Calculated properties

We ran r2SCAN on rhombohedral NbZrC$_{2}$ in No. 166 and found that its mass density is 7.16 g/cm3, its energy above the lowest-energy combination of other phases is -4 meV per atom, its cohesive energy E$_{c}$ is 7.68 eV per atom and its Fermi-level density of states is 0.31 per eV per atom.
We ran r2SCAN on cubic HgGd in No. 221 and found that its mass density is 11.45 g/cm3, its energy above the lowest-energy combination of other phases is -95 meV per atom, its cohesive energy E$_{c}$ is 2.79 eV per atom and its Fermi-level density of states is 0.66 per eV per atom.
When cubic RuIn$_{26}$N$_{27}$ in No. 216 is calculated with HSE06, the mass density is 6.91 g/cm3 and the energy above the lowest-energy combination of other phases is 155 meV per atom.
When trigonal Ga$_{6}$CuPd$_{2}$ in No. 164 is calculated with r2SCAN, the mass density is 7.63 g/cm3, the energy above the lowest-energy combination of other phases is 10 meV per atom, the cohesive energy E$_{c}$ is 3.57 eV per atom and the Fermi-level density of states is 0.30 per eV per atom.
When TmMn2O6 in P-31m is calculated with r2SCAN+U, the mass density is 6.30 g/cm3, the energy above the lowest-energy combination of other phases is 87 meV per atom and the Fermi-level density of states is 0.72 per eV per atom.
When monoclinic ZrK$_{2}$Te$_{3}$ in No. 14 is calculated with r2SCAN+rVV10, the mass density is 4.29 g/cm3, the energy above the lowest-energy combination of other phases is 10 meV per atom and the cohesive energy E$_{c}$ is 3.76 eV per atom.
We ran r2SCAN on rhombohedral Nd$_{5}$Se$_{4}$ in No. 166 and found that its mass density is 6.72 g/cm3, its energy above the lowest-energy combination of other phases is 40 meV per atom and its Fermi-level density of states is 0.55 per eV per atom.
When orthorhombic ZrAsTe in No. 71 is calculated with r2SCAN, the mass density is 6.74 g/cm3, the energy above the lowest-energy combination of other phases is -4 meV per atom, the cohesive energy E$_{c}$ is 4.63 eV per atom and the Fermi-level density of states is 0.12 per eV per atom.